{"formula": "Sr2Cu2CoO7", "sg": "P1", "xc": "r2SCAN+U", "nearest-neighbour Co–O distance [Å]": 1.74, "nearest-neighbour Cu–O distance [Å]": 1.83, "nearest-neighbour Sr–O distance [Å]": 2.51}